According to r2SCAN+rVV10, a neutral S atom on Si's site in clean Si(001)-2×1, calculated in a cell of four dimers (surface supercell of 1.18 nm²) (remark: includes a rearrangement of the surface) has a d̄(S–host), fourth layer, inter-row site of 2.34 Å and an average length of the S–host bonds in the fourth atomic layer, directly beneath a dimer row of 2.21 Å.